r²SCAN with HSE06 band edges predicts that Re_Si in 3C-carborundum (best-case growth conditions for incorporation, μ_Re = -0.13 eV and μ_Si = -0.59 eV with the elemental standard states as zero) (remark: not checked against measurements) has a ΔE_f(q = +2) with the Fermi energy at the VBM of 1.81 eV, a ΔE_f(q = +1) with the Fermi energy at the VBM of 2.29 eV, a ΔE_f(q = 0) with the Fermi energy at the VBM of 4.51 eV, a ΔE_f(q = -1) with the Fermi energy at the VBM of 7.32 eV and a formation energy ΔE_f with the Fermi level at the center of the bandgap of 3.40 eV.